Computed values

[PBE] Mg1 O2 Zn1 (space group No. 31): lowest optical phonon frequency at Γ (imaginary shown as negative) = 78.19 1/cm
[PBEsol] PbGe3 (space group Cm): lowest optical phonon frequency at Γ (imaginary shown as negative) = 15.00 1/cm
[PBE] AuIn (space group P4/mmm), +3% uniaxial strain along [001]: lowest optical phonon frequency at Γ (imaginary shown as negative) = 51.44 1/cm
[PBE] AuAg2Cd (space group P3m1): lowest optical phonon frequency at Γ (imaginary shown as negative) = 42.67 1/cm
[LDA] Ge1 Si5 (space group No. 156), +2.25% isotropic strain within the (0001) plane: lowest optical phonon frequency at Γ (imaginary shown as negative) = 82.87 1/cm
[PBEsol] Ca1 O4 Sr1 (space group No. 97), uniaxial [001] strain of +3%, laterally clamped: lowest optical phonon frequency at Γ (imaginary shown as negative) = 144.9 1/cm
[RPBE] NiCu2 (space group Fm-3m): lowest optical phonon frequency at Γ (imaginary shown as negative) = 177.3 1/cm
[PBEsol] Al1 Ga2 In1 P4 (space group No. 38), -1% isotropic strain within the (100) plane: lowest optical phonon frequency at Γ (imaginary shown as negative) = 59.26 1/cm, ⟨ε_∞⟩ = 10.16, mean long-wavelength refractive index = 3.188
[PET-OMat-S (machine-learned potential)] L10 PdHg: lowest optical phonon frequency at Γ (imaginary shown as negative) = 112.8 1/cm
[PET-OMat-S (machine-learned potential)] B1 Mn1 V1 (space group No. 69): lowest optical phonon frequency at Γ (imaginary shown as negative) = -187.1 1/cm
[SevenNet-0 (machine-learned potential)] Fe2Co2PtNi3 (space group Pmm2): lowest optical phonon frequency at Γ (imaginary shown as negative) = 78.34 1/cm
[PET-OMAD-S (machine-learned potential)] Ge3 Si3 Ta1 W2 (space group No. 8): lowest optical phonon frequency at Γ (imaginary shown as negative) = 116.4 1/cm
[MACE-MPA-0 (machine-learned potential)] C1 S1 Si1 Zn1 (space group No. 156): lowest optical phonon frequency at Γ (imaginary shown as negative) = 110.5 1/cm
[PBE] O3-type sodium cobalt oxide, at a pressure of 5 GPa: lowest optical phonon frequency at Γ (imaginary shown as negative) = 206.9 1/cm
[PET-OMat-S (machine-learned potential)] Co8 Mn1 Ni1 (space group No. 156): lowest optical phonon frequency at Γ (imaginary shown as negative) = 48.19 1/cm
[PET-OMat-S (machine-learned potential)] Ga2 N1 Te1 (space group No. 166): lowest optical phonon frequency at Γ (imaginary shown as negative) = -282.6 1/cm
[PET-MAD-S 1.6 (machine-learned potential)] Ge1 Si7 (space group No. 6), -1.2% strain applied along the [001] axis: lowest optical phonon frequency at Γ (imaginary shown as negative) = 94.89 1/cm
[PBEsol] B11 ZrAg (space group P4/nmm): lowest optical phonon frequency at Γ (imaginary shown as negative) = 128.3 1/cm
[MACE-MPA-0 (machine-learned potential)] Co1 Pd1 Pt1 (space group No. 156): lowest optical phonon frequency at Γ (imaginary shown as negative) = 72.87 1/cm
[PBEsol] Cs2K3NaO2Te (space group P-4m2): lowest optical phonon frequency at Γ (imaginary shown as negative) = -38.15 1/cm
[MACE-MPA-0 (machine-learned potential)] Hf1 O6 Sr2 Ta1 (space group No. 124): lowest optical phonon frequency at Γ (imaginary shown as negative) = -52.72 1/cm
[PET-OMat-S (machine-learned potential)] PtInAl (space group F-43m), +1.2% biaxial strain in the (001) plane: lowest optical phonon frequency at Γ (imaginary shown as negative) = 149.8 1/cm
[MACE-MPA-0 (machine-learned potential)] Cu1 Mg1 O2 (space group No. 8): lowest optical phonon frequency at Γ (imaginary shown as negative) = 76.88 1/cm
[SevenNet-0 (machine-learned potential)] Cu1 In1 K1 (space group No. 216): lowest optical phonon frequency at Γ (imaginary shown as negative) = 56.60 1/cm